With HSE06 hybrid DFT, we obtain for ScAuTe2 (space group R-3m) a formation energy of -0.71 eV/atom.
With rSCAN, we obtain for GeSnC (space group P-3m1) (remark: doubtful: it includes the strain energy of another functional's geometry) a formation energy of 0.59 eV/atom.
Calculations on InPt2Ti2Sb (space group I-42d) with r2SCAN meta-GGA yield a formation energy of -0.90 eV/atom.
Calculations on Ni3TaSi5 (space group Imm2) with DFT-LDA (remark: doubtful: it includes the strain energy of another functional's geometry) yield a formation energy of -0.40 eV/atom.
With SCAN, we obtain for ZnIr2Sc2 (space group Immm) (remark: doubtful: it includes the strain energy of another functional's geometry) a formation energy of -0.93 eV/atom.
With DFT-LDA, we obtain for Co9MoTa2 (space group R3m) (remark: doubtful: it includes the strain energy of another functional's geometry) a formation energy of -0.24 eV/atom.
Calculations on AuPdLa2O6 (space group R-3) with SOGGA (remark: doubtful: it includes the strain energy of another functional's geometry) yield a formation energy of -1.83 eV/atom.
With r2SCAN meta-GGA, we obtain for GaAlZn2Y (space group Pma2) a formation energy of -0.47 eV/atom.
With AM05, we obtain for Ni8Ir (space group I4/mmm) (remark: doubtful: it includes the strain energy of another functional's geometry) a formation energy of 0.02 eV/atom.
Calculations on Al4Ni2IrRh (space group Pmm2) with TPSS (remark: doubtful: it includes the strain energy of another functional's geometry) yield a formation energy of -0.82 eV/atom.
With r2SCAN meta-GGA, we obtain for Na2Bi2O2SSe (space group Cmm2) (Cmm2 order) a formation energy of -1.06 eV/atom.
Calculations on SnSc4C2Se (space group P-6m2) with PET-OMat-S (machine-learned potential) yield a formation energy of -0.95 eV/atom.
Calculations on Al2PbCaO5 (space group Cm) with PBEsol+D3 (remark: doubtful: it includes the strain energy of another functional's geometry) yield a formation energy of -2.72 eV/atom.
Calculations on Nb2ScYSi2 (space group Ima2) with r2SCAN+SOC (remark: doubtful: it includes the strain energy of another functional's geometry) yield a formation energy of -0.69 eV/atom.
Calculations on Al7P2N3Sb2 (space group Cm) with r2SCAN meta-GGA yield a formation energy of -0.63 eV/atom.
With DFT (PBEsol), we obtain for Zr5HfC6 (space group C2/m) a formation energy of -0.95 eV/atom.
With DFT-LDA, we obtain for KBaP (space group F-43m) a formation energy of -0.74 eV/atom.
Calculations on BaFeSO6 (space group P312) with r2SCAN meta-GGA yield a formation energy of -1.74 eV/atom.
With HSE06 hybrid DFT, we obtain for ReSnSSe3 (space group Pm) (remark: doubtful: it includes the strain energy of another functional's geometry) a formation energy of -0.24 eV/atom.
With DFT (PBEsol), we obtain for NbNaCs2OH5 (space group I4mm) a formation energy of -0.53 eV/atom.
Calculations on Pd5NiSi6 (space group C2/m) with DFT (PBEsol) yield a formation energy of -0.34 eV/atom.
With DFT-LDA, we obtain for CaBa2Sb2 (space group P-3m1) a formation energy of -0.98 eV/atom.
With r2SCAN meta-GGA, we obtain for HfBi2N2S2 (space group I4/mmm) (remark: doubtful: it includes the strain energy of another functional's geometry) a formation energy of -0.50 eV/atom.
Calculations on ordered GaP0.5Sb0.5 (space group P3m1) with WC (remark: doubtful: it includes the strain energy of another functional's geometry) yield a formation energy of -0.18 eV/atom.